DFT results

| compound | space group | method | cell volume per atom [Å³ per atom] |
|---|---|---|---|
| Ba₈O₁₇Sb₄ | Cm | r²SCAN | 17.2 |
| As₂O₆Sr | P-31m | r²SCAN | 12.5 |